Relaxed structures from a DFT study of the gas-phase ligand exchange Ti(N(CH3)2)2Cl2 + SiH2Cl2 → Ti(N(CH3)2)Cl3 + SiH2ClN(CH3)2

They can include metastable forms and fragments. Learned potentials proposed many of the starting structures.

The products' complex (4 C, 4 Cl, 14 H, 2 N, 1 Si and 1 Ti atoms, singlet), relaxed in ωB97X-D3(BJ):
26
pbc="F F F"
Ti 0.525 0.302 -0.22
C 2.246 2.304 -1.744
H 3.237 2.032 -2.149
H 2.292 3.354 -1.404
H 1.5 2.218 -2.54
N 1.907 1.435 -0.634
C 2.89 1.507 0.446
H 2.949 2.538 0.835
H 2.624 0.848 1.283
H 3.881 1.193 0.074
C -1.434 -2.268 -0.565
H -1.25 -1.99 -1.613
H -0.626 -2.93 -0.231
H -2.388 -2.814 -0.5
N -1.471 -1.041 0.265
C -2.707 -0.28 -0.042
H -2.682 0.695 0.462
H -3.604 -0.835 0.287
H -2.775 -0.116 -1.125
Cl -0.445 0.556 -2.207
Cl -0.171 1.387 1.635
Cl -2.509 -3.13 2.327
Si -1.435 -1.39 2.006
H -0.071 -1.65 2.482
H -2.173 -0.357 2.744
Cl 1.693 -1.569 0.129

An intermediate (4 C, 4 Cl, 14 H, 2 N, 1 Si and 1 Ti atoms, singlet), relaxed in ωB97X-D3(BJ):
26
pbc="F F F"
Ti -0.449 1.247 0.273
C 1.879 0.893 -1.419
H 2.54 0.016 -1.322
H 2.462 1.737 -1.826
H 1.078 0.66 -2.133
N 1.323 1.251 -0.124
C 2.318 1.647 0.866
H 2.942 2.465 0.469
H 1.833 1.998 1.786
H 2.964 0.788 1.118
C -1.225 -1.187 -1.426
H -1.928 -0.63 -2.06
H -0.226 -1.14 -1.877
H -1.536 -2.247 -1.391
N -1.198 -0.635 -0.065
C -2.575 -0.573 0.463
H -2.587 -0.114 1.463
H -2.994 -1.589 0.556
H -3.218 0.019 -0.207
Cl -1.391 2.057 -1.573
Cl -1.042 2.834 1.719
Cl -0.043 -0.165 2.398
Si -0.017 -1.824 1.018
H 0.984 -1.723 -0.062
H -1.13 -2.8 1.039
Cl 1.238 -2.984 2.315
